At the r²SCAN level, the Ti2Cr (101) surface (space group I4/mmm) (8.7 Å film) shows a mean distance to the nearest neighbour of 2.450 Å, a distance between the film's outermost nuclei of 7.622 Å and a shortest distance between two atoms of 2.393 Å.